Simulation summary

amorphous Ga-Zn-O with Ga:Zn = 1:1, Zn atom (bonded to 4 O; 3.24 Å from the defect) at an O vacancy holding one H (charge -1; as H on metal; the missing O was bonded to 1 Ga and 3 Zn; nearest metals Ga at 1.8 Å, Zn at 2.6 Å, Zn at 2.6 Å, Zn at 2.7 Å and Ga at 2.8 Å) | LAK on r2SCAN geometries (remark: such values missed their lab check; a learned potential made the glass; metals trap two of the electrons; includes a lasting rearrangement of the glass; the sign means little, as η is near 1) | electric quadrupole interaction constant C_Q(⁶⁷Zn) -15.7 MHz
amorphous Ga-Zn-O with Ga:Zn = 1:2, Zn atom (bonded to 4 O at 1.94 to 2.02 Å), quenched structure 3, no defects | r²SCAN (remark: such values missed their lab check; a learned potential made the glass; the sign means little, as η is near 1) | electric quadrupole interaction constant C_Q(⁶⁷Zn) -19.6 MHz | asymmetry parameter η of the electric field gradient tensor 0.94
amorphous In-Ga-Zn-O (In:Ga:Zn = 5:1:6), Zn atom (bonded to 4 O; to 5 O without the defect; 2.78 Å from the defect) at an O vacancy holding two H (charge 0; as two H on metals; the missing O was bonded to 1 In and 2 Zn; nearest metals Zn at 1.9 Å, In at 2.1 Å, Zn at 2.1 Å, Zn at 2.8 Å and Zn at 3.0 Å) | HSE06 on r2SCAN geometries (remark: such values missed their lab check; a learned potential made the glass; includes a lasting rearrangement of the glass) | electric quadrupole interaction constant C_Q(⁶⁷Zn) -24.4 MHz
amorphous In-Ga-Zn-O (In:Ga:Zn = 1:1:2), Zn atom (bonded to 4 O at 1.90 to 2.00 Å), quenched structure 8, no defects | HSE06 on r2SCAN geometries (remark: such values missed their lab check; a learned potential made the glass) | electric quadrupole interaction constant C_Q(⁶⁷Zn) -11.1 MHz
amorphous In-Ga-Zn oxide (In:Ga:Zn = 2:1:3), Zn atom (bonded to 4 O; 3.38 Å from the defect) at an O vacancy (charge 0; the missing O was bonded to 1 Ga and 3 Zn; nearest metals Ga at 1.6 Å, Zn at 1.7 Å, Zn at 1.9 Å, Zn at 2.4 Å and Zn at 3.4 Å) | LAK on r2SCAN geometries (remark: such values missed their lab check; a learned potential made the glass) | electric quadrupole interaction constant C_Q(⁶⁷Zn) 14.6 MHz
amorphous Ga-Zn-O with Ga:Zn = 1:5, Zn atom (bonded to 4 O at 1.90 to 2.03 Å), quenched structure 3, no defects | HSE06 on r2SCAN geometries (remark: such values missed their lab check; a learned potential made the glass) | electric quadrupole interaction constant C_Q(⁶⁷Zn) -20.9 MHz
amorphous In-Zn-O with In:Zn = 1:1, Zn atom (bonded to 4 O; 3.29 Å from the defect) at an O vacancy (charge 0; the missing O was bonded to 3 In; nearest metals In at 2.0 Å, In at 2.3 Å, In at 2.6 Å, Zn at 3.2 Å and Zn at 3.3 Å) | HSE06 on r2SCAN geometries (remark: such values missed their lab check; a learned potential made the glass; it may ionize in a larger cell; the sign means little, as η is near 1) | electric quadrupole interaction constant C_Q(⁶⁷Zn) -27.9 MHz
amorphous In-Ga-Zn-O (In:Ga:Zn = 3:1:1), Zn atom (bonded to 4 O at 1.95 to 2.00 Å), quenched structure 6, no defects | HSE06 on r2SCAN geometries (remark: such values missed their lab check; a learned potential made the glass) | electric quadrupole interaction constant C_Q(⁶⁷Zn) -16.1 MHz
amorphous In-Zn-O with In:Zn = 1:2, Zn atom (neighbours O at 1.99, 1.99, 1.99 and 2.07 Å; H at 1.78 Å; nearest metal Zn at 2.93 Å; 1.78 Å from the defect) at an O vacancy with one H 2.9 Å away (charge -1; as H on metal; the missing O was bonded to 1 In and 3 Zn; the metals nearest to the vacant site are Zn at 1.5 Å, Zn at 1.6 Å, Zn at 1.9 Å, In at 2.7 Å and In at 2.9 Å) | r²SCAN (remark: such values missed their lab check; a learned potential made the glass; metals trap two of the electrons, and in HSE06 such forms are almost never as stable as charge +1) | electric quadrupole interaction constant C_Q(⁶⁷Zn) -11.5 MHz | asymmetry parameter η of the electric field gradient tensor 0.82
amorphous In-Zn-O with In:Zn = 5:1, Zn atom (neighbours O at 1.96, 2.03, 2.12 and 2.34 Å; H at 1.72 Å; nearest metal Zn at 2.85 Å; 1.72 Å from the defect) at an O vacancy holding two H (charge 0; as two H on metals; the missing O was bonded to 2 In and 1 Zn; nearest metals Zn at 1.9 Å, In at 2.2 Å, In at 2.4 Å, Zn at 3.2 Å and In at 3.4 Å) | HSE06 on r2SCAN geometries (remark: such values missed their lab check; a learned potential made the glass; the structure isn't a minimum in HSE06) | electric quadrupole interaction constant C_Q(⁶⁷Zn) -13.3 MHz | asymmetry parameter η of the electric field gradient tensor 0.89
amorphous In-Ga-Zn-O (In:Ga:Zn = 2:3:1), Zn atom (bonded to 4 O; 3.94 Å from the defect) at an O vacancy holding one H (charge +1; as H on metal; the missing O was bonded to 3 In and 1 Ga; nearest metals In at 2.3 Å, In at 2.4 Å, Ga at 2.4 Å, In at 2.5 Å and Ga at 2.8 Å) | LAK on r2SCAN geometries (remark: such values missed their lab check; a learned potential made the glass) | electric quadrupole interaction constant C_Q(⁶⁷Zn) 22.2 MHz
amorphous In-Ga-Zn-O (In:Ga:Zn = 4:2:3), Zn atom (bonded to 4 O; 3.77 Å from the defect) at an O vacancy holding one H (charge -1; as H on metal; the missing O was bonded to 1 In, 1 Ga and 2 Zn; nearest metals Ga at 1.7 Å, Zn at 1.9 Å, Zn at 1.9 Å, In at 2.6 Å and Ga at 3.2 Å) | HSE06 on r2SCAN geometries (remark: such values missed their lab check; a learned potential made the glass; metals trap two of the electrons, and in HSE06 such forms are almost never as stable as charge +1) | electric quadrupole interaction constant C_Q(⁶⁷Zn) -19.9 MHz
amorphous Ga-Zn oxide (Ga:Zn = 5:1), Zn atom (bonded to 6 O at 2.05 to 2.42 Å), defect-free, quenched sample 6 | HSE06 on r2SCAN geometries (remark: such values missed their lab check; a learned potential made the glass) | electric quadrupole interaction constant C_Q(⁶⁷Zn) 10.9 MHz
amorphous In-Ga-Zn-O (In:Ga:Zn = 1:1:4), Zn atom (bonded to 4 O at 1.96 to 2.00 Å), quenched structure 6, no defects | r²SCAN (remark: such values missed their lab check; a learned potential made the glass) | electric quadrupole interaction constant C_Q(⁶⁷Zn) -18.7 MHz | asymmetry parameter η of the electric field gradient tensor 0.59
amorphous In-Ga-Zn-O (In:Ga:Zn = 1:4:1), Zn atom (neighbours O at 1.92, 1.92, 1.97 and 1.99 Å; nearest metal Ga at 3.10 Å; 3.15 Å from the defect) at interstitial H (charge +1; as a hydroxyl; nearest metals Ga at 2.3 Å, In at 2.8 Å, Ga at 3.0 Å, Zn at 3.1 Å and Ga at 3.2 Å) | LAK on r2SCAN geometries (remark: such values missed their lab check; a learned potential made the glass; includes a lasting rearrangement of the glass; the sign means little, as η is near 1) | electric quadrupole interaction constant C_Q(⁶⁷Zn) 12.4 MHz | asymmetry parameter η of the electric field gradient tensor 0.97
amorphous In-Ga-Zn oxide (In:Ga:Zn = 3:1:2), Zn atom (bonded to 4 O; to 5 O without the defect; 2.60 Å from the defect) at an O vacancy holding two H (charge 0; as two H on metals; the missing O was bonded to 4 In; nearest metals In at 2.1 Å, In at 2.2 Å, In at 2.5 Å, In at 2.5 Å and Ga at 3.6 Å) | HSE06 on r2SCAN geometries (remark: such values missed their lab check; a learned potential made the glass) | electric quadrupole interaction constant C_Q(⁶⁷Zn) -25.8 MHz
amorphous In-Zn-O with In:Zn = 1:3, Zn atom (bonded to 4 O; 2.44 Å from the defect) (the lower in coupling of 2 such) at an O vacancy holding two H (charge +2; as one H on metal and a hydroxyl; the missing O was bonded to 3 In and 1 Zn; nearest metals Zn at 1.7 Å, In at 2.0 Å, In at 2.6 Å, In at 3.0 Å and In at 3.6 Å) | r²SCAN (remark: such values missed their lab check; a learned potential made the glass) | electric quadrupole interaction constant C_Q(⁶⁷Zn) 20.6 MHz | asymmetry parameter η of the electric field gradient tensor 0.85
amorphous In-Ga-Zn oxide (In:Ga:Zn = 4:1:1), Zn atom (bonded to 4 O; 2.89 Å from the defect) at an O vacancy holding one H (charge -1; as H on metal; the missing O was bonded to 2 In, 1 Ga and 1 Zn; nearest metals In at 1.7 Å, Ga at 1.8 Å, Zn at 2.3 Å, In at 2.5 Å and Zn at 3.8 Å) | HSE06 on r2SCAN geometries (remark: such values missed their lab check; a learned potential made the glass; metals trap two of the electrons, and in HSE06 such forms are almost never as stable as charge +1) | electric quadrupole interaction constant C_Q(⁶⁷Zn) -24.1 MHz
amorphous In-Ga-Zn-O (In:Ga:Zn = 1:3:6), Zn atom (bonded to 5 O; 3.91 Å from the defect) at an O vacancy with one H 4.0 Å away (charge -1; as H on metal; the missing O was bonded to 2 Ga and 2 Zn; the metals nearest to the vacant site are Ga at 1.3 Å, Zn at 1.8 Å, Zn at 2.0 Å, Zn at 3.1 Å and Ga at 3.6 Å) | LAK on r2SCAN geometries (remark: such values missed their lab check; a learned potential made the glass; metals trap two of the electrons, and in HSE06 such forms are almost never as stable as charge +1; includes a lasting rearrangement of the glass) | electric quadrupole interaction constant C_Q(⁶⁷Zn) 17.7 MHz
amorphous In-Zn oxide (In:Zn = 1:5), Zn atom (neighbours O at 1.87, 1.96, 2.04, 2.07 and 2.45 Å; nearest metal Zn at 2.74 Å; 3.59 Å from the defect) at interstitial H (charge +1; as a hydroxyl; nearest metals Zn at 2.2 Å, Zn at 2.3 Å, Zn at 2.4 Å, Zn at 2.5 Å and Zn at 2.6 Å) | HSE06 on r2SCAN geometries (remark: such values missed their lab check; a learned potential made the glass) | electric quadrupole interaction constant C_Q(⁶⁷Zn) -29.0 MHz | asymmetry parameter η of the electric field gradient tensor 0.12
low-density amorphous structure of InGaZnO₄ at 4.75 grams per cubic centimetre, Zn atom (bonded to 3 O and 1 H; to 4 O without the defect; 1.95 Å from the defect) at an O vacancy holding two H (charge 0; as two H on metals; the missing O was bonded to 2 In, 1 Ga and 1 Zn; nearest metals In at 2.0 Å, Ga at 2.3 Å, Zn at 2.6 Å, In at 2.6 Å and Zn at 3.5 Å) | HSE06 on r2SCAN geometries (remark: such values missed their lab check; a learned potential made the glass; includes a lasting rearrangement of the glass) | electric quadrupole interaction constant C_Q(⁶⁷Zn) 34.4 MHz
amorphous In-Zn-O with In:Zn = 2:1, Zn atom (bonded to 4 O; 2.95 Å from the defect) at an O vacancy holding one H (charge -1; as H on metal; the missing O was bonded to 3 In; nearest metals In at 1.9 Å, In at 2.0 Å, In at 2.7 Å, Zn at 3.0 Å and Zn at 3.1 Å) | LAK on r2SCAN geometries (remark: such values missed their lab check; a learned potential made the glass; it may ionize in a larger cell; metals trap two of the electrons, and in HSE06 such forms are almost never as stable as charge +1) | electric quadrupole interaction constant C_Q(⁶⁷Zn) -16.2 MHz
amorphous In-Ga-Zn-O (In:Ga:Zn = 5:1:3), Zn atom (bonded to 4 O; to 5 O without the defect; 2.51 Å from the defect) at an O vacancy (charge +2; the missing O was bonded to 2 In and 2 Zn; nearest metals In at 2.3 Å, In at 2.5 Å, Zn at 2.5 Å, Zn at 2.7 Å and Zn at 2.8 Å) | r²SCAN (remark: such values missed their lab check; a learned potential made the glass; includes a lasting rearrangement of the glass) | electric quadrupole interaction constant C_Q(⁶⁷Zn) 20.0 MHz | asymmetry parameter η of the electric field gradient tensor 0.83
amorphous In-Ga-Zn-O (In:Ga:Zn = 1:3:2), Zn atom (bonded to 4 O; 3.99 Å from the defect) at an O vacancy (charge 0; the missing O was bonded to 1 In, 1 Ga and 2 Zn; nearest metals In at 1.5 Å, Zn at 1.8 Å, Ga at 2.0 Å, Zn at 2.5 Å and Ga at 3.6 Å) | r²SCAN (remark: such values missed their lab check; a learned potential made the glass) | electric quadrupole interaction constant C_Q(⁶⁷Zn) 25.8 MHz | asymmetry parameter η of the electric field gradient tensor 0.46